formula & system & method & remark & result \\
\hline
Mo(CH2CHCH2)Cp(CO)2 adsorbed on Mo(321) precovered with 6.6 CO per nm² & 1.67 nm² cell & rev-vdW-DF2 & this method missed its lab check on clean surfaces; an adsorbate's ring lies on the surface, and has nearly left its metal & adsorption energy (negative if bound) -3.73 eV \\
PH3 adsorbed on bare tetragonal SrTiO3(001), TiO2-ended & coverage 0.83 per nm², intact & RPBE-D3//r2SCAN+rVV10 & not checked against measurements; the real surface's reconstruction is left out & adsorption energy (negative if bound) -0.59 eV \\
Mo(CO)6 on clean β-Si3N4(0001) & coverage 0.67 per nm², intact & rev-vdW-DF2//r2SCAN+rVV10 & not checked against measurements; the surface is metastable, as it has a lower form; at best metastable, as a reacted form is lower in r2SCAN+rVV10 & adsorption energy (negative if bound) -4.67 eV \\
H2O adsorbed on Ru(0001) precovered with 1.9 (Cp) per nm² & 1.59 nm² cell & r2SCAN+rVV10//rev-vdW-DF2 & the same calculation in rev-vdW-DF2 missed its lab check on clean surfaces & adsorption energy (negative if bound) -0.65 eV \\
IrF6 adsorbed on Ir(211) precovered with 6.4 CH3 per nm² & 1.09 nm² cell & r2SCAN+rVV10//rev-vdW-DF2 & the same calculation in rev-vdW-DF2 missed its lab check on clean surfaces & adsorption energy (negative if bound) -2.98 eV \\
SiH2I2 adsorbed on a bare GaN(10-10) slab & coverage 1.01 per nm², intact & r2SCAN+rVV10 & not checked against measurements; at best metastable, as a reacted form is lower in r2SCAN+rVV10 & adsorption energy (negative if bound) -1.03 eV \\
AlCl3 on Al/Cu-terminated η2-CuAl(001) (axis setting b < c < a) & - & r2SCAN+rVV10//rev-vdW-DF2 & the same calculation in rev-vdW-DF2 missed its lab check & adsorption energy (negative if bound) -2.38 eV; formation energy (against Al(s), HCl(g) and H2(g)) -5.50 eV \\
Si3H8* on Ni/Si-terminated NiSi(111) bearing 1.9 pre-adsorbed 1-dimethylamino-2-propoxide (dmap) ligands per nm² & 1.54 nm² cell, dmap: 1-dimethylamino-2-propoxide & optB88-vdW//rev-vdW-DF2 & the same calculation in rev-vdW-DF2 missed its lab check on clean surfaces; an adsorbed state may be short-lived; it may split as it lands; the layer has a lower arrangement that the search missed & adsorption energy (negative if bound) -0.97 eV \\
Co(acac)2 adsorbed on Si-terminated CoSi2(111) precovered with 8.1 H per nm² & 1.49 nm² cell, acac: acetylacetonate & rev-vdW-DF2 & this method missed its lab check on clean surfaces; the layer has a lower arrangement that the search missed & adsorption energy (negative if bound) -2.05 eV \\
SiBr2 on Si-terminated HfSi(210) (b < c < a setting) & - & RPBE//rev-vdW-DF2 & the same calculation in rev-vdW-DF2 missed its lab check; some starts fell apart, so it may be short-lived & adsorption energy (negative if bound) -1.86 eV; formation energy (against HBr(g), SiH4(g) and H2(g)) -1.99 eV \\
SiH3Cl/C54-TiSi2(111) (Si termination, CH3 precoverage 10.3 nm⁻²) & 1.36 nm² cell & RPBE//rev-vdW-DF2 & the same calculation in rev-vdW-DF2 missed its lab check on clean surfaces; the surface itself rearranges; the layer rearranges into a lower form than its reference; the layer has a lower arrangement that the search missed; may include a further rebuilding of the surface & adsorption energy (negative if bound) 0.14 eV \\
(CH3)2NNH2/Rh(111) with 1.9 EtCp nm⁻² preadsorbed & 1.57 nm² cell & r2SCAN+rVV10//rev-vdW-DF2 & the same calculation in rev-vdW-DF2 missed its lab check on clean surfaces; the slab's lower magnetic state isn't used & adsorption energy (negative if bound) -1.36 eV \\
CH3/CoAl(110) adsorption system (Al/Co-terminated, 3.3 CH2CHCH2/nm² preadsorbed) & 0.91 nm² cell & r2SCAN+rVV10//rev-vdW-DF2 & the same calculation in rev-vdW-DF2 missed its lab check on clean surfaces; the slab's lower magnetic state isn't used & adsorption energy (negative if bound) -2.34 eV; change in adsorption energy from the clean surface (positive if weaker) -0.02 eV \\
W(CO)6 on the bare titanium (0001) surface & coverage 0.84 per nm², intact & rev-vdW-DF2 & the same calculation in r2SCAN+rVV10 missed its lab check; the program warned about an electronic state & adsorption energy (negative if bound) -11.19 eV \\
adsorbed SiH3N(CH3)2 on Si-terminated Mo3Si(110) carrying 8.9 pre-adsorbed Cl per nm² & 1.35 nm² cell & RPBE//rev-vdW-DF2 & the same calculation in rev-vdW-DF2 missed its lab check on clean surfaces & adsorption energy (negative if bound) 0.11 eV \\
RuO4/α-cristobalite SiO2(101) with 4.9 F nm⁻² & coverage 0.61 per nm², intact & rev-vdW-DF2//r2SCAN+rVV10 & not checked against measurements & adsorption energy (negative if bound) -0.26 eV \\
MeOH adsorbed on fluorinated monoclinic ZrO2(001), with 7.5 bridging F per nm² & coverage 0.93 per nm², intact & HSE06-D3//r2SCAN+rVV10 & not checked against measurements & adsorption energy (negative if bound) -1.34 eV \\
ScI3* on Al/Sc-terminated Al3Sc(111) precovered with 16.4 Al*/nm² & 1.16 nm² cell & r2SCAN+rVV10//rev-vdW-DF2 & the same calculation in rev-vdW-DF2 missed its lab check on clean surfaces; the surface itself rearranges & adsorption energy (negative if bound) -3.07 eV; change in adsorption energy from the clean surface (positive if weaker) 0.64 eV \\
AlH2I adsorbed on Al/Cu-terminated θ-CuAl2 (101) slab & - & RPBE//rev-vdW-DF2 & the same calculation in rev-vdW-DF2 missed its lab check & adsorption energy (negative if bound) -1.09 eV; formation energy (against Al(s), HI(g) and H2(g)) -1.21 eV \\
MoO2Cl2/H2S-precovered zinc-blende ZnS(110) (one H2S per top Zn, 33% split into SH and H) & coverage 0.82 per nm², intact & HSE06-D3//r2SCAN+rVV10 & not checked against measurements & adsorption energy (negative if bound) -1.00 eV \\
NO adsorbed on Ge(100)-(2×1), with one H on each dimer atom & coverage 0.78 per nm², intact & r2SCAN+rVV10 & not checked against measurements; at best metastable, as a reacted form is lower in r2SCAN+rVV10 & adsorption energy (negative if bound) -0.23 eV \\
Pt(CH3)2(CO)2 adsorbate on the Si-terminated (011) surface of PtSi (axis setting b < a < c) precovered with 5.7 I atoms per nm² & 1.58 nm² cell & r2SCAN+rVV10//rev-vdW-DF2 & the same calculation in rev-vdW-DF2 missed its lab check on clean surfaces; the surface itself rearranges & adsorption energy (negative if bound) -0.53 eV \\
SiH3Cl* on Si-terminated NiSi2(111) precovered with 15.6 Si*/nm² & 1.15 nm² cell & RPBE//rev-vdW-DF2 & the same calculation in rev-vdW-DF2 missed its lab check on clean surfaces & adsorption energy (negative if bound) 0.16 eV; change in adsorption energy from the clean surface (positive if weaker) 0.01 eV \\
Al(CH3)3 adsorbate on the RhAl(110) slab with mixed Al–Rh termination and a pre-existing Cl adlayer of 5.9 atoms/nm² & 1.01 nm² cell & RPBE//rev-vdW-DF2 & the same calculation in rev-vdW-DF2 missed its lab check on clean surfaces; the layer rearranges into a higher form than its reference, and a lower one may exist & adsorption energy (negative if bound) 0.85 eV; change in adsorption energy from the clean surface (positive if weaker) 1.27 eV \\
Ta(NMe2)5 adsorbed on hydroxylated wurtzite ZnO(0001), with 5.6 bridging OH per nm² & coverage 0.92 per nm², intact & ωB97M-V//r2SCAN+rVV10 & not checked against measurements; the slab has an unscreened polarization field; a bond of the surface opens & adsorption energy (negative if bound) -2.24 eV \\
SiHCl3* on C6H6-precovered Si-terminated t-MoSi2(112) (1.8 C6H6 per nm²) & 1.65 nm² cell & r2SCAN+rVV10//rev-vdW-DF2 & the same calculation in rev-vdW-DF2 missed its lab check on clean surfaces & adsorption energy (negative if bound) -0.60 eV \\